Calculated properties

Calculations on a pair of neutral O and Y atoms in vacuum (head-on impact, CM-frame energies, lowest electronic state obtained) with scalar-relativistic MP2 (remark: not checked against measurements) yield an internuclear separation at closest approach for E = 1000 eV of 0.4303 angstrom. With scalar-relativistic LDA, we obtain for a pair of neutral Co and In atoms in vacuum (head-on impact, CM-frame energies, lowest electronic state obtained) (remark: not checked against measurements) an internuclear separation at closest approach for E = 1 eV of 1.807 angstrom, an internuclear separation at closest approach for E = 3 eV of 1.722 angstrom, an internuclear separation at closest approach for E = 10 eV of 1.554 angstrom, an internuclear separation at closest approach for E = 30 eV of 1.340 angstrom, an internuclear separation at closest approach for E = 100 eV of 1.087 angstrom and an internuclear separation at closest approach for E = 300 eV of 0.842 angstrom. With scalar-relativistic PBE0, we obtain for a pair of neutral Mo and Tc atoms in vacuum (head-on impact, CM-frame energies, lowest electronic state obtained) (remark: not checked against measurements) an internuclear separation at closest approach for E = 1 eV of 1.641 angstrom, an internuclear separation at closest approach for E = 3 eV of 1.584 angstrom, an internuclear separation at closest approach for E = 10 eV of 1.472 angstrom, an internuclear separation at closest approach for E = 30 eV of 1.318 angstrom, an internuclear separation at closest approach for E = 100 eV of 1.106 angstrom and an internuclear separation at closest approach for E = 300 eV of 0.901 angstrom. With scalar-relativistic MP2, we obtain for a pair of neutral Rh and Te atoms in vacuum (head-on impact, CM-frame energies, lowest electronic state obtained) (remark: not checked against measurements) an internuclear separation at closest approach for E = 1 eV of 1.848 angstrom, an internuclear separation at closest approach for E = 30 eV of 1.466 angstrom and an internuclear separation at closest approach for E = 100 eV of 1.218 angstrom. Calculations on a pair of neutral N and Zr atoms in vacuum (head-on impact, CM-frame energies, lowest electronic state obtained) with scalar-relativistic LDA (remark: not checked against measurements) yield an internuclear separation at closest approach for E = 1000 eV of 0.4147 angstrom and an internuclear separation at closest approach for E = 3000 eV of 0.2678 angstrom. Calculations on a pair of neutral S and Hf atoms in vacuum (head-on impact, CM-frame energies, lowest electronic state obtained) with scalar-relativistic r²SCAN (remark: not checked against measurements) yield an internuclear separation at closest approach for E = 1000 eV of 0.575 angstrom and an internuclear separation at closest approach for E = 3000 eV of 0.4064 angstrom. Calculations on a pair of neutral N and Ni atoms in vacuum (head-on impact, CM-frame energies, lowest electronic state obtained) with scalar-relativistic ωB97M-V (remark: not checked against measurements) yield an internuclear separation at closest approach for E = 1 eV of 1.280 angstrom, an internuclear separation at closest approach for E = 3 eV of 1.217 angstrom, an internuclear separation at closest approach for E = 10 eV of 1.088 angstrom, an internuclear separation at closest approach for E = 30 eV of 0.919 angstrom, an internuclear separation at closest approach for E = 100 eV of 0.710 angstrom and an internuclear separation at closest approach for E = 300 eV of 0.538 angstrom. With scalar-relativistic MP2, we obtain for a pair of neutral Cu and Hg atoms in vacuum (head-on impact, CM-frame energies, lowest electronic state obtained) (remark: not checked against measurements) an internuclear separation at closest approach for E = 1 eV of 2.028 angstrom, an internuclear separation at closest approach for E = 3 eV of 1.868 angstrom, an internuclear separation at closest approach for E = 10 eV of 1.643 angstrom, an internuclear separation at closest approach for E = 30 eV of 1.410 angstrom, an internuclear separation at closest approach for E = 100 eV of 1.142 angstrom and an internuclear separation at closest approach for E = 300 eV of 0.898 angstrom. Calculations on a pair of neutral O and Bi atoms in vacuum (head-on impact, CM-frame energies, lowest electronic state obtained) with scalar-relativistic MP2 (remark: not checked against measurements) yield an internuclear separation at closest approach for E = 300 eV of 0.731 angstrom, an internuclear separation at closest approach for E = 1000 eV of 0.511 angstrom and an internuclear separation at closest approach for E = 3000 eV of 0.343 angstrom. Calculations on a pair of neutral V and Ta atoms in vacuum (head-on impact, CM-frame energies, lowest electronic state obtained) with scalar-relativistic r²SCAN (remark: not checked against measurements; r2SCAN's free V atom has a configuration that isn't the lowest in CCSD(T); lacks spin-orbit coupling, which matters here) yield an internuclear separation at closest approach for E = 1 eV of 1.597 angstrom, an internuclear separation at closest approach for E = 3 eV of 1.537 angstrom, an internuclear separation at closest approach for E = 10 eV of 1.417 angstrom, an internuclear separation at closest approach for E = 30 eV of 1.252 angstrom and an internuclear separation at closest approach for E = 100 eV of 1.035 angstrom. With scalar-relativistic MP2, we obtain for a pair of neutral Ru and Re atoms in vacuum (head-on impact, CM-frame energies, lowest electronic state obtained) (remark: not checked against measurements; lacks spin-orbit coupling, which matters here) an internuclear separation at closest approach for E = 30 eV of 1.368 angstrom. With scalar-relativistic LDA, we obtain for a pair of neutral K and Sc atoms in vacuum (head-on impact, CM-frame energies, lowest electronic state obtained) (remark: not checked against measurements) an internuclear separation at closest approach for E = 1000 eV of 0.4752 angstrom and an internuclear separation at closest approach for E = 3000 eV of 0.3113 angstrom.